Calculated properties

| Crystal | Space group | Functional | Result |
|---|---|---|---|
| Cu3TaSe2S2 | Cmm2 | ensemble Monte Carlo (on r2SCAN's valleys corrected by HSE06) | drop in electron drift velocity from its peak to its value at twice the peak field 11 %; peak electron drift velocity 0.37 10⁷ cm/s; applied field needed to bring electrons to 90% of their highest drift velocity 94 kV/cm; μe along the field (Monte Carlo) 75 cm2/V·s; ensemble-averaged electron energy at a field strength of 100 kV/cm 0.083 eV; transient electron drift velocity averaged over the initial 50 nm at 100 kV/cm 0.35 10⁷ cm/s |
| N2SrZn2 | P-3m1 | ensemble Monte Carlo (on r2SCAN's valleys corrected by HSE06) | drop in electron drift velocity from its peak to its value at twice the peak field 39 %; peak electron drift velocity 2.77 10⁷ cm/s; applied field needed to bring electrons to 90% of their highest drift velocity 80 kV/cm; μe along the field (Monte Carlo) 1000 cm2/V·s; threshold field Eth for peak electron velocity 110 kV/cm; ensemble-averaged electron energy at a field strength of 100 kV/cm 0.280 eV |
| BeCu2S4Sn | I-42m | ensemble Monte Carlo (on r2SCAN's valleys corrected by HSE06) | drop in electron drift velocity from its peak to its value at twice the peak field 9 %; peak electron drift velocity 1.15 10⁷ cm/s; applied field needed to bring electrons to 90% of their highest drift velocity 23 kV/cm; μe along the field (Monte Carlo) 850 cm2/V·s; ensemble-averaged electron energy at a field strength of 100 kV/cm 0.197 eV; transient electron drift velocity averaged over the initial 50 nm at 100 kV/cm 1.26 10⁷ cm/s |
| defect chalcopyrite CdGa2S4 | - | ensemble Monte Carlo (on r2SCAN's valleys corrected by HSE06) | drop in electron drift velocity from its peak to its value at twice the peak field 26 %; peak electron drift velocity 1.695 10⁷ cm/s; applied field needed to bring electrons to 90% of their highest drift velocity 67 kV/cm; μe along the field (Monte Carlo) 330 cm2/V·s; threshold field Eth for peak electron velocity 89 kV/cm; ensemble-averaged electron energy at a field strength of 100 kV/cm 0.416 eV |